We ran r2SCAN on monoclinic USbSe₄ in C2/m and found that its shear modulus G is 11 GPa and its elastic modulus (E) is 29 GPa.
When Sc3GaN in Pm-3m is calculated with r2SCAN, the crystal elongation from the Wulff construction is 1, the equilibrium crystal shape (ECS) flatness is 1, the percentage of total facet area from the dominant form in the equilibrium morphology is 61 %, the Wulff-averaged surface energy is 1.63 J m⁻², the ΔEf (5 nm particle) is -1.069 eV per atom and the degree of sphericity of the equilibrium crystal habit is 0.93.